Calculated properties

Compound	Space group	Method	Difference between the minimum direct gap and the fundamental gap (HSE06+SOC) [eV]	Overall proportion of VBM spin polarization along one axis from HSE06 [%]	ΔE$_{valley}$ (VBM, HSE06) [meV]	Rashba-like share of the spin pattern at the bottom of the conduction band (HSE06 hybrid functional) [%]	Relative weight of the Rashba component in the HSE06 valence-band-edge spin texture [%]
orthorhombic gallium aluminum nitride (Ga$_{2}$AlN$_{3}$)	Cmc2$_{1}$, no. 36	HSE06 with spin-orbit coupling	0.00	87	0.000	0.00	63